compound  symmetry  system  functional  result
quartz (silica)  P3_221, no. 154  P substituting for Si next to an O-site vacancy (P(Si)–V(O)), q = +1, point group C1  RPBE at r2SCAN's lattice  mean distance from P to 3 O neighbours (for the defect's P) 1.576 Å
sapphire (alumina)  -  P substituting for Al (P(Al)), q = 0, point group C3  HSE06 at r2SCAN's lattice  mean distance from P to 3 O neighbours (for the defect's P, 80-site cell, one k-point) 1.713 Å